DFT results

| formula | case | theory | remark | result |
|---|---|---|---|---|
| the reaction Si2H6* → SiH3SiH2* + H* on Rh(111) precovered with 1.9 acac per nm² | 1.57 nm² cell, acac: acetylacetonate | harmonic transition-state theory on RPBE//rev-vdW-DF2 | any barrier to entering the layer is left out; the saddle is mainly another motion than the bond's breaking | log₁₀ of the reaction probability per gas-surface collision at 300 °C, without blocking by the layer -15.6 |
| reaction Mo((CH3)3CN)2(N(CH3)2)2* → Mo(CH3C(CH2)(CH3)N)((CH3)3CN)(N(CH3)2)2* + H* on Mo(110) precovered with 1.7 N(CH3)2 per nm² | periodic surface cell of 1.75 square nanometres | harmonic transition-state theory on RPBE//rev-vdW-DF2 | may be too fast, as any rise to the separated fragments isn't counted | log₁₀ of the reaction probability per gas-surface collision at 300 °C, without blocking by the layer -19.9 |
| surface reaction *HCl → *Cl + *H on the Ir(111) surface already carrying 6.8 chlorine atoms per nm² | periodic surface cell of 1.03 square nanometres | harmonic transition-state theory on r2SCAN+rVV10//rev-vdW-DF2 | the same calculation in rev-vdW-DF2 missed its lab check on clean surfaces' barriers; any barrier to entering the layer is left out | log₁₀ of the reaction probability per gas-surface collision at 300 °C, without blocking by the layer -0.1 |
| reaction Cu(acac)2* → Cu(CH3C(O)CHC(CH2)O)(acac)* + H* on Al-terminated θ-CuAl2(001) precovered with 1.6 acac per nm² | 1.83 nm² cell, acac: acetylacetonate | harmonic transition-state theory on r2SCAN+rVV10//rev-vdW-DF2 | the same calculation in rev-vdW-DF2 missed its lab check on clean surfaces' barriers; the surface itself rearranges; the layer rearranges into a higher form than its reference, and a lower one may exist; may be too fast, as any rise to the separated fragments isn't counted | log₁₀ of the reaction probability per gas-surface collision at 300 °C, without blocking by the layer 0.0 |
| the reaction Ru(PhEt)(chd)* → Ru(cyclo[CH2CHCHCHCHCH])(PhEt)* + H* on Ru(0001) precovered with 7.5 NH per nm² | 1.59 nm² cell, PhEt: ethylbenzene, chd: 1,3-cyclohexadiene | harmonic transition-state theory on r2SCAN+rVV10//rev-vdW-DF2 | the same calculation in rev-vdW-DF2 missed its lab check on clean surfaces' barriers; any barrier to entering the layer is left out; may be too fast, as any rise to the separated fragments isn't counted | log₁₀ of the reaction probability per gas-surface collision at 300 °C, without blocking by the layer -0.4 |
| reaction CH3C(CH2)CH3* → CH3C(CH2)CH2* + H* on Al-terminated RuAl(100) precovered with 1.9 tmm per nm² | 1.07 nm² cell, tmm: trimethylenemethane | harmonic transition-state theory on optB88-vdW//rev-vdW-DF2 | the same calculation in rev-vdW-DF2 missed its lab check on clean surfaces' barriers; any barrier to entering the layer is left out | log₁₀ of the reaction probability per gas-surface collision at 300 °C, without blocking by the layer -5.1 |
| the reaction Ni(iPr-amd)2* → Ni(CH3CH(CH2)NC(CH3)NCH(CH3)CH3)(iPr-amd)* + H* on Al/Ni-terminated NiAl(110) precovered with 8.5 H per nm² | 1.64 nm² cell, iPr-amd: N,N'-diisopropylacetamidinate | harmonic transition-state theory on optB88-vdW//rev-vdW-DF2 | the same calculation in rev-vdW-DF2 missed its lab check on clean surfaces' barriers; any barrier to entering the layer is left out; may be too fast, as any rise to the separated fragments isn't counted | log₁₀ of the reaction probability per gas-surface collision at 300 °C, without blocking by the layer -6.5 |
| the reaction SiFI3* → SiI3* + F* on Si-terminated C49-TiSi2(021) (axes a < c < b) | - | harmonic transition-state theory on RPBE//rev-vdW-DF2 | the path may rise further; only an estimate, as no saddle converged | log10 of the reaction probability per incident gas molecule at 300 °C -9.7 |
| reaction Co(EtCp)2* → Co(cyclo[C(CHCH3)CHCHCHCH])(EtCp)* + H* on Al/Co-terminated CoAl(110) precovered with 1.9 CH3CH(CH2)CH3 per nm² | periodic surface cell of 1.6 square nanometres | harmonic transition-state theory on optB88-vdW//rev-vdW-DF2 | the same calculation in rev-vdW-DF2 missed its lab check on clean surfaces' barriers; the program warned about an electronic state; any barrier to entering the layer is left out; may be too fast, as any rise to the separated fragments isn't counted | log₁₀ of the reaction probability per gas-surface collision at 300 °C, without blocking by the layer -0.1 |
| the reaction HCl* → Cl* + H* on Si-terminated tetragonal MoSi2(112) precovered with 3.2 Cl per nm² | 1.24 nm² cell | harmonic transition-state theory on optB88-vdW//rev-vdW-DF2 | the same calculation in rev-vdW-DF2 missed its lab check on clean surfaces' barriers; any barrier to entering the layer is left out | log₁₀ of the reaction probability per gas-surface collision at 300 °C, without blocking by the layer -1.7 |
| reaction NiCp2* → Ni(Cp)* + (Cp)* on Ni/Si-terminated NiSi(111) precovered with 1.9 (Cp) per nm² | periodic surface cell of 1.54 square nanometres | harmonic transition-state theory on r2SCAN+rVV10//rev-vdW-DF2 | the same calculation in rev-vdW-DF2 missed its lab check on clean surfaces' barriers; any barrier to entering the layer is left out; DFT didn't follow the whole path; may be too fast, as any rise to the separated fragments isn't counted | log₁₀ of the reaction probability per gas-surface collision at 300 °C, without blocking by the layer -4.1 |